Computed values

We ran r²SCAN+rVV10 on SrNb2O5 (P2/m) and found that its E_form is -3.06 eV per atom.
We ran DFT (r2SCAN) on Li3Te2 (P-3m1) and found that its density is 3.79 g/cc, its signed distance to the hull of all other phases (positive above) is 21 meV atom⁻¹, its atomization energy per atom is 2.91 eV per atom and its density of states at the Fermi energy is 0.06 per eV per atom.
We ran DFT (r2SCAN) on Co4Ga (R-3m) and found that its net spin moment is 1.40 μB per atom.
When rhombohedral Zr2AgB3 (R-3m, rhombohedral) is calculated with DFT (r2SCAN), the modulus of elasticity in shear is 92.6 GPa and the Young's modulus is 233 GPa.
We ran DFT (r2SCAN) on Ti4FeC5 (I4/m) and found that its highest magnetic moment on any atom is 2.43 μ_B, its saturation magnetization is 0.00 T, its magnitude of the spin polarization at the Fermi level is 0.00 % and its energy of the lowest non-ferromagnetic order relative to the ferromagnetic state is -52 meV per magnetic atom.
When rhombohedral Be4AlO4N (R-3m, rhombohedral) is calculated with hybrid DFT (HSE06), the calculated direct band gap is 7.04 eV.
We ran r²SCAN+U on monoclinic YMnBO5 (P21/c, monoclinic) and found that its calculated direct band gap is 2.36 eV.
When monoclinic TiSi2O5 (C2/m, monoclinic) is calculated with r²SCAN+U, the E_form is -2.90 eV per atom.
When tetragonal Y2Cu2MgS5 (I4/mmm, tetragonal) is calculated with r²SCAN+rVV10, the net spin moment is 0.00 μB per atom.
We ran DFT (r2SCAN) on tetragonal Ta3Re2C3 (I4/mmm, tetragonal) and found that its net spin moment is 0.00 μB per atom.
We ran DFT (r2SCAN) on orthorhombic La10Co7Ga3 (Pmc21, orthorhombic) and found that its net spin moment is 0.00 μB per atom.
We ran DFT (r2SCAN) on monoclinic TcNiSi2 (C2, monoclinic) and found that its E_form is -0.48 eV per atom.